Calculated properties

titanium disilicide (TiSi2) [Fddd], substrate-free layer, 1.7 nm thick, parallel to the (001) plane, cell axes a, b, c in order of increasing length, number of atomic layers: 8 by RPBE on rescaled r2SCAN geometries (remark: not checked against measurements) -> excess energy over the bulk crystal (0 K) 0.182 eV/atom, excess energy per nominal surface area (0 K) 1.74 J/m²
metallic rhodium (Rh) [Fm-3m], isolated [111] nanowire with a diameter of 0.56 nm, made, 12 atoms per period by RPBE on rescaled r2SCAN geometries (remark: not checked against measurements) -> excess energy over the bulk crystal (0 K) 1.422 eV/atom, excess energy per nominal surface area (0 K) 2.28 J/m²
rhodium aluminide (RhAl) [Pm-3m], isolated [110] nanowire with a diameter of 0.49 nm, made, 6 atoms/cell, cell formula Al3Rh3 by PBEsol on rescaled r2SCAN geometries (remark: not checked against measurements) -> excess energy over the bulk crystal (0 K) 1.824 eV/atom, excess energy per nominal surface area (0 K) 2.72 J/m²
tantalum monophosphide (TaP) [I41md], substrate-free layer, 1.71 nm thick, parallel to the (001) plane, asymmetric slab of 12 atomic layers, Ta-terminated top surface by PBEsol on rescaled r2SCAN geometries (remark: not checked against measurements) -> excess energy over the bulk crystal (0 K) 0.313 eV/atom, excess energy per nominal surface area (0 K) 2.75 J/m²
ruthenium monoaluminide (RuAl) [Pm-3m], isolated [110] nanowire with a diameter of 1.2 nm, made, 36 atoms/cell, cell formula Al18Ru18 by PBEsol on rescaled r2SCAN geometries (remark: not checked against measurements) -> excess energy over the bulk crystal (0 K) 0.805 eV/atom, excess energy per nominal surface area (0 K) 2.93 J/m²
CoSi2 [Fm-3m], free-standing 0.46 nm diameter [110] nanowire, 5 atoms per repeat, as Co2Si3 by RPBE on rescaled r2SCAN geometries (remark: not checked against measurements) -> excess energy over the bulk crystal (0 K, surplus atoms referred to Co metal) 1.220 eV/atom, excess energy per nominal surface area (0 K, surplus atoms referred to Co metal) 1.75 J/m²
trimolybdenum silicide (Mo3Si) [Pm-3n], isolated [100] nanowire with a diameter of 0.48 nm, made, 6 atoms/cell, cell formula Mo4Si2 by r²SCAN (remark: not checked against measurements) -> excess energy over the bulk crystal (0 K, surplus atoms referred to diamond Si) 1.814 eV/atom, excess energy per nominal surface area (0 K, surplus atoms referred to diamond Si) 2.38 J/m²
TaAs [I41md], free-standing 0.67 nm thick (112) film, 6 atomic layers, unlike faces with the top one Ta-terminated by r²SCAN (remark: not checked against measurements; magnetic here, unlike the bulk, perhaps spuriously) -> excess energy over the bulk crystal (0 K) 0.629 eV/atom, excess energy per nominal surface area (0 K) 1.96 J/m²
wolfram (W) [Im-3m], isolated [111] nanowire with a diameter of 1.65 nm, made, 37 atoms per period by PBEsol on rescaled r2SCAN geometries (remark: not checked against measurements) -> excess energy over the bulk crystal (0 K) 0.897 eV/atom, excess energy per nominal surface area (0 K) 3.76 J/m²
Co [Fm-3m], free-standing 0.56 nm diameter [111] nanowire, 14 atoms per repeat by RPBE on rescaled PBEsol geometries (remark: not checked against measurements) -> excess energy over the bulk crystal (0 K) 1.153 eV/atom, excess energy per nominal surface area (0 K) 2.35 J/m²
osmium (Os) [P63/mmc], isolated [0001] nanowire with a diameter of 0.73 nm, made, 13 atoms per period by PBEsol on rescaled r2SCAN geometries (remark: not checked against measurements) -> excess energy over the bulk crystal (0 K) 2.110 eV/atom, excess energy per nominal surface area (0 K) 4.44 J/m²
cobalt monoaluminide (CoAl) [Pm-3m], substrate-free layer, 0.4 nm thick, parallel to the (110) plane, thickness of 2 atomic planes by PBEsol (remark: not checked against measurements) -> excess energy over the bulk crystal (0 K) 0.891 eV/atom, excess energy per nominal surface area (0 K) 2.53 J/m²
MoP [P-6m2], free-standing 0.96 nm diameter [0001] nanowire, 16 atoms per repeat, as Mo8P8 by PBEsol on rescaled r2SCAN geometries (remark: not checked against measurements) -> excess energy over the bulk crystal (0 K) 0.926 eV/atom, excess energy per nominal surface area (0 K) 2.51 J/m²
Ta [Im-3m], free-standing 1.33 nm diameter [110] nanowire, 36 atoms per repeat by r²SCAN (remark: not checked against measurements; magnetic here, unlike the bulk, perhaps spuriously) -> excess energy over the bulk crystal (0 K) 0.960 eV/atom, excess energy per nominal surface area (0 K) 2.83 J/m²
ruthenium metal (Ru) [P63/mmc], substrate-free layer, 0.94 nm thick, parallel to the (10-10) plane, 8 atomic layers, Ru termination top and bottom, bulk-truncated d12 = 0.78 Å by r²SCAN (remark: not checked against measurements; magnetic here, unlike the bulk, perhaps spuriously) -> excess energy over the bulk crystal (0 K) 0.576 eV/atom, excess energy per nominal surface area (0 K) 3.20 J/m²
iridium (Ir) [Fm-3m], isolated [100] nanowire with a diameter of 1 nm, made, 21 atoms per period by RPBE on rescaled r2SCAN geometries (remark: not checked against measurements) -> excess energy over the bulk crystal (0 K) 1.015 eV/atom, excess energy per nominal surface area (0 K) 2.78 J/m²